| Crystal | Case | Functional | Remark | Result |
|---|---|---|---|---|
| a-HfO₂ with 6.7 F/nm² | reaction MoO2Cl2 → MoO2Cl* + Cl*, 1.19 nm² cell, gas at 10 Pa | transition-state theory on r2SCAN+rVV10 | this method missed its lab check on sticking probabilities; includes a rearrangement of the surface; one patch of a glass that a learned potential made; the slab has a lower form; with estimated vibrations | log10 of the prefactor of the reaction from the adsorbed state in s⁻¹ at 250 °C 12.9; log10 of the rate constant from the adsorbed state in s⁻¹ at 250 °C 0.3 |
| clean ruthenium (0001) surface | reaction Hf(NMe2)4 → Hf(NMe2)3* + NMe2* (Hf(NMe2)4 = tetrakis(dimethylamido)hafnium) at a full inhibitor layer of (dimethylamino)dimethyl(octyl)silane (bound by SiMe2(nOct)(NMe2) → SiC12H28N* + ½ H2; 1.9 per nm²), 1.57 nm² cell, gas at 10 Pa | transition-state theory on r2SCAN+rVV10 | not checked against measurements; from a constrained structure, not a true saddle; the inhibitors move aside, over an unknown barrier; with estimated vibrations | log10 of the prefactor of the reaction from the adsorbed state in s⁻¹ at 250 °C 8.6 |
| clean copper (100) surface | reaction [C6H6N]* + Ru(EtCp)2 → EtCp* + [C6H6N]Ru(EtCp) (Ru(EtCp)2 = bis(ethylcyclopentadienyl)ruthenium) at a full inhibitor layer of aniline (bound by aniline → C6H6N* + ½ H2; 3.9 per nm²), 1.01 nm² cell, gas at 10 Pa | transition-state theory on r2SCAN+rVV10 | not checked against measurements; a higher saddle may lie on the way; a surface atom is drawn up, over an unknown barrier; an inhibitor lifts off the surface, over an unknown barrier; crowded by its periodic images; from a constrained structure, not a true saddle; the true top may be higher; with estimated vibrations | log10 of the prefactor of the reaction from the adsorbed state in s⁻¹ at 250 °C 13.7; log10 of the rate constant from the adsorbed state in s⁻¹ at 250 °C -27.7 |
| TiN(100) (clean surface) | reaction [C6H13S]* + MoCl5 → Cl* + [C6H13S]MoCl4 at a full inhibitor layer of hexanethiol (bound by HexSH → C6H13S* + ½ H2; 5.6 per nm²), 1.78 nm² cell, gas at 10 Pa | transition-state theory on r2SCAN+rVV10 | not checked against measurements; a higher saddle may lie on the way; from a constrained structure, not a true saddle; the adsorbed precursor is ionized, so this holds only at about one per cell; with estimated vibrations | log10 of the prefactor of the reaction from the adsorbed state in s⁻¹ at 400 °C 10.8 |